Simulation summary

[PBE0-D3(BJ)//ωB97X-D3(BJ)] reaction TeO(OH)2(g) + e⁻ → TeO(OH)⁻(g) + OH(g) (remark: not checked against measurements): thermochemical threshold at 0 K = 1.47 eV
[ωB97M-V//ωB97X-D3(BJ)] EI fragmentation Hf(OH)4 + e⁻ → [OH]⁺ + Hf(OH)3 + 2e⁻ (gas phase) (remark: not checked against measurements): thermochemical threshold at 0 K = 18.64 eV
[B2GP-PLYP-D3(BJ)//ωB97X-D3(BJ)] the gas-phase dissociative electron attachment e⁻ + WF3(NH2) → WF3 + NH2⁻ (remark: not checked against measurements; a ground state's spin is unsure): thermochemical threshold at 0 K = 3.19 eV
[ωB97M-V//ωB97X-D3(BJ)] gas-phase dissociative ionization e⁻ + MnCpF → MnCp⁺ + F + 2 e⁻ (remark: not checked against measurements): thermochemical threshold at 0 K = 12.17 eV
[ωB97M-V//ωB97X-D3(BJ)] gas-phase dissociative ionization e⁻ + MoO2(OEt) → MoO2 + OEt⁺ (rearranged) + 2 e⁻ (remark: not checked against measurements): thermochemical threshold at 0 K = 10.67 eV
[r²SCAN-D4//ωB97X-D3(BJ)] the gas-phase dissociative ionization e⁻ + SiMe2(OSiMe3)2 → (CH3)2SiOSi(CH3)2OSi(CH3)3 + CH3⁺ + 2 e⁻, parent molecule: octamethyltrisiloxane (remark: not checked against measurements): thermochemical threshold at 0 K = 13.83 eV
[B2GP-PLYP-D3(BJ)//ωB97X-D3(BJ)] gas-phase dissociative electron attachment e⁻ + GaBr3(NCMe) → GaBr2(NCMe)⁻ (as loosely held pieces) + Br, NCMe: acetonitrile (remark: not checked against measurements): thermochemical threshold at 0 K = 0.78 eV
[B2GP-PLYP-D3(BJ)//ωB97X-D3(BJ)] gas-phase dissociative ionization e⁻ + TaF5(NCMe) → TaF5⁺ + MeCN + 2 e⁻, NCMe: acetonitrile (remark: not checked against measurements): thermochemical threshold at 0 K = 14.42 eV
[CCSD(T)//ωB97X-D3(BJ)] gas-phase dissociative ionization e⁻ + Te(OEt)2 → Te(OEt) + OEt⁺ (rearranged) + 2 e⁻ (remark: not checked against measurements): thermochemical threshold at 0 K = 8.79 eV
[B2GP-PLYP-D3(BJ)//ωB97X-D3(BJ)] gas-phase ion-pair formation e⁻ + Al(C5Me5)Me → AlMe⁺ + C5Me5⁻ + e⁻ (remark: not checked against measurements): thermochemical threshold at 0 K = 8.28 eV
[ωB97M-V//ωB97X-D3(BJ)] reaction TiCl3(NH3)(g) + e⁻ → TiCl3⁻(g) + NH3(g) (remark: not checked against measurements): thermochemical threshold at 0 K = -0.89 eV
[ωB97M-V//ωB97X-D3(BJ)] reaction GeCl(OH)3(g) + e⁻ → GeCl(OH)2⁺(g) + OH(g) + 2e⁻ (remark: not checked against measurements): thermochemical threshold at 0 K = 12.28 eV
[r²SCAN-D4//ωB97X-D3(BJ)] the gas-phase dissociative ionization e⁻ + BMe2(O2CH) → BMe2⁺ + O2CH + 2 e⁻ (remark: not checked against measurements): thermochemical threshold at 0 K = 11.35 eV
[CCSD(T)//ωB97X-D3(BJ)] gas-phase ion-pair formation e⁻ + B(tBu)Cl2 → BCl2⁻ + tBu⁺ + e⁻ (remark: not checked against measurements): thermochemical threshold at 0 K = 9.55 eV
[ωB97M-V//ωB97X-D3(BJ)] gas-phase dissociative ionization e⁻ + n-C5H12 → CH3CHCH2CH2CH3⁺ + H + 2 e⁻, parent molecule: pentane: thermochemical threshold at 0 K = 11.12 eV
[r²SCAN-D4//ωB97X-D3(BJ)] the gas-phase dissociative ionization e⁻ + SiCl2(OSiH3) → SiCl(OSiH3) + Cl⁺ + 2 e⁻ (remark: not checked against measurements): thermochemical threshold at 0 K = 16.12 eV
[ωB97M-V//ωB97X-D3(BJ)] dissociative electron ionisation of an isolated OsF molecule into Os⁺, neutral F and 2 outgoing electrons (remark: not checked against measurements; includes a large, rough spin-orbit shift): thermochemical threshold at 0 K = 12.90 eV
[PBE0-D3(BJ)//ωB97X-D3(BJ)] gas-phase dissociative ionization e⁻ + MgMeCl → MgMe⁺ + Cl + 2 e⁻ (remark: not checked against measurements): thermochemical threshold at 0 K = 11.46 eV
[CCSD(T)//ωB97X-D3(BJ)] the gas-phase dissociative electron attachment e⁻ + SiHMe(OEt)2 → SiMe(OEt)2⁻ + H (remark: not checked against measurements): thermochemical threshold at 0 K = 2.86 eV
[PBE0-D3(BJ)//ωB97X-D3(BJ)] dipolar dissociation (DD) channel e⁻ + SnH3(SH) → H⁻ + [SnH2(SH)]⁺ + e⁻ (gas phase) (remark: not checked against measurements): thermochemical threshold at 0 K = 9.69 eV
[PBE0-D3(BJ)//ωB97X-D3(BJ)] gas-phase dissociative ionization e⁻ + AlMe(dmae) → Al(dmae) + CH3⁺ + 2 e⁻, dmae: 2-dimethylaminoethoxo (remark: not checked against measurements): thermochemical threshold at 0 K = 11.87 eV
[r²SCAN-D4//ωB97X-D3(BJ)] the gas-phase dissociative ionization e⁻ + Ru(CO)4(thf) → Ru(CO)4⁺ + THF + 2 e⁻, thf: tetrahydrofuran (remark: not checked against measurements): thermochemical threshold at 0 K = 8.42 eV
[PBE0-D3(BJ)//ωB97X-D3(BJ)] gas-phase dissociative electron attachment e⁻ + ZrCl3(SMe) → ZrCl3 + SMe⁻ (remark: not checked against measurements): thermochemical threshold at 0 K = 1.84 eV
[PBE0-D3(BJ)//ωB97X-D3(BJ)] gas-phase dissociative ionization e⁻ + Ti(SiMe3)Cl3 → TiCl3⁺ + SiMe3 + 2 e⁻ (remark: not checked against measurements): thermochemical threshold at 0 K = 10.81 eV
[CCSD(T)//ωB97X-D3(BJ)] dissociation of an isolated YCl3(OH2) molecule into YCl2(OH2) and Cl⁻ upon capture of a free electron (remark: not checked against measurements): thermochemical threshold at 0 K = 2.08 eV
[PBE0-D3(BJ)//ωB97X-D3(BJ)] gas-phase ion-pair formation e⁻ + AlH(NEt2) → Al(NEt2)⁺ + H⁻ + e⁻ (remark: not checked against measurements): thermochemical threshold at 0 K = 8.68 eV
[r²SCAN-D4//ωB97X-D3(BJ)] gas-phase dissociative ionization e⁻ + YCl2(OiPr) → YCl2⁺ + OiPr + 2 e⁻ (remark: not checked against measurements): thermochemical threshold at 0 K = 11.46 eV
[r²SCAN-D4//ωB97X-D3(BJ)] the gas-phase ion-pair formation e⁻ + CuMe → Cu⁺ + CH3⁻ + e⁻ (remark: not checked against measurements): thermochemical threshold at 0 K = 10.83 eV
[r²SCAN-D4//ωB97X-D3(BJ)] gas-phase dissociative electron attachment e⁻ + ZnMe(nPr) → Zn(nPr) + CH3⁻ (remark: not checked against measurements): thermochemical threshold at 0 K = 2.99 eV
[ωB97M-V//ωB97X-D3(BJ)] gas-phase dissociative electron attachment e⁻ + CoMe(CO)3 → Co(CO)3 + CH3⁻ (remark: not checked against measurements; the double hybrid and the other functionals disagree; a ground state's spin is unsure): thermochemical threshold at 0 K = 1.55 eV
[r²SCAN-D4//ωB97X-D3(BJ)] gas-phase ion-pair formation e⁻ + BBr3(SMe2) → BBr2(SMe2)⁺ + Br⁻ + e⁻ (remark: not checked against measurements): thermochemical threshold at 0 K = 6.22 eV
[ωB97M-V//ωB97X-D3(BJ)] the gas-phase dissociative ionization e⁻ + Fe(O2CH) → Fe⁺ + O2CH + 2 e⁻ (remark: not checked against measurements; a ground state's spin is unsure): thermochemical threshold at 0 K = 11.67 eV